Simulation summary

Sr5As3H [P6_3/mcm, No. 193]; LDA (remark: doubtful); electron band mass 0.32 m₀
TiRuO4 [P-42_1m, No. 113], [001] axis strained uniaxially by +1%; SevenNet-0 (machine-learned potential); lowest q = 0 optical phonon frequency ν_opt (minus sign if imaginary) 102.6 cm-1
alpha-quartz SiO2; BKS (force field); ΔE (vs. C2221 phase) -67.92 meV/atom
fcc Ca [Fm-3m], at 8 GPa; vdW-DF-cx (remark: doubtful); DOS near EF (about ±0.2 eV) 0.720 states/eV per atom
CdCl2-type NiCl2, -1% (0001) biaxial strain; r2SCAN+rVV10 (remark: without LO-TO splitting); maximum zone-center phonon frequency (no LO-TO splitting) 283 cm-1
ordered InP0.25As0.5Sb0.25 [Pm, No. 6]; PBE; lowest q = 0 optical phonon frequency ν_opt (minus sign if imaginary) 34.37 cm-1
Mg4PBr5 [P-62m, No. 189]; PBE; θD from the mean sound velocity 200.5 K
CdZn2O3 [P3m1]; r2SCAN; electron band mass 0.12 m₀